Computed values

[LAK on r2SCAN geometries] non-crystalline InGaZnO4, O atom (bonded to 2 In and 1 Ga; to 3 In and 1 Ga without the defect; 2.23 Å from the defect) at an O vacancy (charge +2; the missing O was bonded to 2 In and 1 Zn; nearest metals Zn at 2.0 Å, In at 2.1 Å, In at 2.3 Å, Zn at 2.7 Å and Zn at 3.1 Å) (remark: such values missed their lab check; a learned potential made the glass): oxygen-17 quadrupolar coupling C_Q = 3.74 MHz